DFT results

According to r2SCAN, kagome Sn$_{2}$Fe$_{3}$ [R$\bar{3}$m] (300 K) (remark: metallic, and in good metals electrons carry most of the heat; the lattice part leaves out scattering by electrons, so may be too high) has an electronic thermal conductivity by Wiedemann Franz at 300 K (PBEsol) of 14 W/(m K), a lattice thermal conductivity of 1.7 W/(m K), an isotopically pure lattice thermal conductivity of 1.7 W/(m K), a lattice thermal conductivity in 100 nm grains of 1.5 W/(m K), a lattice thermal diffusivity of 0.71 mm²/s, an isochoric heat capacity of 2.39 MJ/(m³ K) and a heat capacity weighted anharmonic linewidth percent of frequency of 3.1. At the r2SCAN level, L10 PtV (300 K) (remark: metallic, and in good metals electrons carry most of the heat; the lattice part leaves out scattering by electrons, so may be too high) shows an electronic thermal conductivity by Wiedemann Franz at 300 K of 56 W/(m K), a lattice thermal conductivity of 20 W/(m K), an isotopically pure lattice thermal conductivity of 20 W/(m K), a lattice thermal conductivity in 100 nm grains of 13 W/(m K), a lattice thermal diffusivity of 7.2 mm²/s, an isochoric heat capacity of 2.74 MJ/(m³ K) and a heat capacity weighted anharmonic linewidth percent of frequency of 0.84. At the r2SCAN level, hcp elemental silver (300 K) (remark: metallic, and in good metals electrons carry most of the heat; the lattice part leaves out scattering by electrons, so may be too high) shows an electronic thermal conductivity by Wiedemann Franz at 300 K of 380 W/(m K), a lattice thermal conductivity of 3.3 W/(m K), an isotopically pure lattice thermal conductivity of 3.3 W/(m K), a lattice thermal conductivity in 100 nm grains of 2.9 W/(m K), a lattice thermal diffusivity of 1.4 mm²/s, an isochoric heat capacity of 2.34 MJ/(m³ K) and a heat capacity weighted anharmonic linewidth percent of frequency of 3.6. Experiment gives Ag (fcc, Fm-3m) a thermal conductivity of 4.27 W/(cm K) (298 K). According to r2SCAN, B2 CoFe (300 K) (remark: metallic, and in good metals electrons carry most of the heat; the lattice part leaves out scattering by electrons, so may be too high) has an electronic thermal conductivity by Wiedemann Franz at 300 K (PBEsol) of 310 W/(m K), a lattice thermal conductivity of 110 W/(m K), an isotopically pure lattice thermal conductivity of 110 W/(m K), a lattice thermal conductivity in 100 nm grains of 60 W/(m K), a lattice thermal diffusivity of 33 mm²/s, an isochoric heat capacity of 3.26 MJ/(m³ K) and a heat capacity weighted anharmonic linewidth percent of frequency of 0.19.